We ran PBEsol on C1 Hf1 N1 Zr1 (#123) (at p = 4.5 GPa) and found that its density of states within about 0.2 eV of the Fermi level is 0.231 states/eV per atom and its mean Fermi velocity is 8.584 10⁵ m/s.